Computed values

gaseous MnCp(CO)2(N2) was studied in PBE0-D3(BJ), where its dipole moment equals 3.01 D, its HOMO energy equals -6.49 eV, its calculated HOMO-LUMO gap equals 5.91 eV, its zero-point energy equals 294.5 kJ/mol, its standard entropy at 298 K equals 430 J/(mol K) and its harmonic wavenumber of the strongest infrared band equals 2053 cm-1.
Within ωB97M-V without VV10//ωB97X-D3(BJ), gaseous InCl(NMe2)2 (name: chlorobis(dimethylamido)indium) is found to have a dipole moment of 2.86 D.
the Ne–I pair (neutral atoms, isolated) (lowest electronic state found, positive if the I end is positive) was studied in scalar-relativistic r2SCAN, where its dipole moment (0.2 Å apart) equals 3.75 D, its dipole moment (0.25 Å apart) equals 2.79 D, its dipole moment (0.3 Å apart) equals 3.13 D, its dipole moment (0.35 Å apart) equals 1.52 D, its dipole moment (0.4 Å apart) equals -1.50 D and its dipole moment (0.45 Å apart) equals -0.96 D.
gaseous Fe(CO)3(CNMe) (name: tricarbonyl(methyl isocyanide)iron) was studied in ωB97M-V without VV10//ωB97X-D3(BJ) (remark: a ground state's spin is unsure), where its dipole moment equals 7.73 D.
Within scalar-relativistic r2SCAN, an isolated pair of neutral Al and Br atoms (lowest electronic state found, positive if the Br end is positive) is found to have a dipole moment (0.2 Å apart) of -0.21 D, a dipole moment (0.25 Å apart) of 0.30 D, a dipole moment (0.3 Å apart) of -0.99 D, a dipole moment (0.35 Å apart) of 1.00 D, a dipole moment (0.4 Å apart) of 1.20 D and a dipole moment (0.45 Å apart) of 2.98 D.
gaseous CF3SH (name: trifluoromethanethiol) was studied in ωB97M-V without VV10//ωB97X-D3(BJ), where its dipole moment equals 1.53 D.
Within scalar-relativistic r2SCAN, the Na–Bi pair (neutral atoms, isolated) (lowest electronic state found, positive if the Bi end is positive) is found to have a dipole moment (0.25 Å apart) of -3.68 D, a dipole moment (0.3 Å apart) of -2.58 D, a dipole moment (0.35 Å apart) of -0.89 D, a dipole moment (0.4 Å apart) of 0.31 D, a dipole moment (0.45 Å apart) of 1.40 D and a dipole moment (0.5 Å apart) of 2.36 D.
the Cu–In pair (neutral atoms, isolated) (lowest electronic state found, positive if the In end is positive) was studied in scalar-relativistic r2SCAN, where its dipole moment (2.2 Å apart) equals 0.43 D.
Within scalar-relativistic r2SCAN, an isolated pair of neutral Cl and Ta atoms (lowest electronic state found, positive if the Ta end is positive) is found to have a dipole moment (1.3 Å apart) of -0.03 D, a dipole moment (1.4 Å apart) of 0.26 D, a dipole moment (1.5 Å apart) of 0.35 D, a dipole moment (1.6 Å apart) of 0.35 D, a dipole moment (1.8 Å apart) of 0.34 D and a dipole moment (2 Å apart) of 1.25 D.
Within scalar-relativistic r2SCAN, the Cl–Ag pair (neutral atoms, isolated) (lowest electronic state found, positive if the Ag end is positive) is found to have a dipole moment (2 Å apart) of 4.48 D.
gaseous Ti(OiPr)2 (name: diisopropoxotitanium) was studied in ωB97M-V without VV10//ωB97X-D3(BJ), where its dipole moment equals 0.21 D.
Within scalar-relativistic r2SCAN, the Ge–Hf pair (neutral atoms, isolated) (lowest electronic state found, positive if the Hf end is positive) is found to have a dipole moment (1.4 Å apart) of 1.74 D, a dipole moment (1.5 Å apart) of 1.28 D, a dipole moment (1.6 Å apart) of 0.76 D, a dipole moment (1.8 Å apart) of 1.71 D, a dipole moment (2 Å apart) of 2.46 D and a dipole moment (2.2 Å apart) of 2.93 D.